First-principles data

TASK run on HfNH (space group F4̄3m), (110)-oriented surface, 5.2 Å thick film finished: valence band maximum below the vacuum level = 4.5 eV
HSE06 run on Pb3CdSnS5 (space group R3m), (11-20) surface, 8.2 Å film finished: computed Eg = 2.1 eV
r2SCAN run on Co₃Ga₂Al₂ (space group R3̄m) finished: lowest zone-centre optic mode frequency (negative when imaginary) = 113.2 cm⁻¹
r2SCAN+SOC run on NaLi2LaP2 (space group P-3m1), (11-20) surface, 10.7 Å film finished: E_vac − E_CBM = 2.6 eV
r2SCAN run on beta1-Cu₃Al, substitutional Mn impurity at the Al site, 1 out of 8 (remark: doubtful) finished: substitution energy = 0.8 eV
HSE06 run on LaIrCoO6 (space group P312) finished: highest spin moment of any atom = 1.343 Bohr magnetons
r2SCAN+SOC run on TaW2 (space group P63/mmc) (remark: doubtful: it includes the strain energy of another functional's geometry) finished: formation energy from the elements = 0.1 eV/atom
HSE06 run on MgIr₂Zn₆, (112̄0)-oriented film, film thickness ca. 7 Å, Miller–Bravais indices {10-10} in the hexagonal parent, Ag substitution at the outermost Zn positions finished: vacuum work function = 3.9 eV
PBEsol+DMFT run on BaPdAg₂Ga₄ (space group R3̄m), (101̄0)-oriented surface, 3.8 Å thick film finished: maximum dynamically screened moment of a d shell in the paramagnetic state = 0.018 Bohr magnetons, largest equal-time local magnetic moment of any d shell = 0.695 Bohr magnetons, QP mass enhancement = 1.002
HSE06 run on ScNaNb₂O₇ (space group C2) finished: formation energy from the elements = -3.0 eV/atom
PBEsol run on Mn₂Cr₆Co (space group Immm) finished: volume per atom = 11 Å3/atom
LDA run on Sc₂S₂BrI (space group Pmm2), 2D slab, 2-layer finished: direction-averaged hole mass mh (harmonic mean) = 0.338 m₀
HSE06 run on SrCaO2 (space group P4/mmm), (110) surface, 22.3 Å film finished: average nearest-neighbor distance = 2.454 Å, geometric slab thickness excluding atomic radii = 20.11 Å, shortest interatomic contact = 2.313 Å
r2SCAN+D3(BJ) run on TaW₃S₂Se₆ (space group Pm), substitutional As impurity at the Se site (site 5 of 6), 1 out of 12 finished: length of lattice vector a = 5.734 Å, lattice constant b = 3.311 Å, c-axis lattice parameter = 12.69 Å, average nearest-neighbor distance at the 3-coordinate dopant site = 2.546 Å, volume change per atom = -0.418 %
HSE06 run on Ba₂PdZn₃Ga₄ (space group P4̄m2) finished: DOS within ~0.4 eV of EF = 0.390 states/eV per atom
HSE06+D3(BJ) run on La₂SnI₂ (space group R3̄m), substitutional Bi impurity at the La site, 1 out of 14 finished: substitution energy = 2.2 eV